DFT results

According to HSE06 on r2SCAN geometries, an O atom (bonded to 1 In and 2 Ga at 1.83 to 2.09 Å) (the lower in coupling of 2 such) in a-InGaO (In:Ga = 1:2) (no defects, quench #5) (remark: such values missed their lab check; a learned potential made the glass; the sign means little, as η is near 1) has a C_Q(¹⁷O) of -5.05 MHz.
According to DFT-r2SCAN, Al substituting for La adjacent to Zr substituting for La in hexagonal La2O3 [P-3m1] (q = -1, point group C1) has an average distance between the defect Al atom and 4 neighboring O atoms of 1.792 Å and a net spin magnetic moment of 0 μ_B.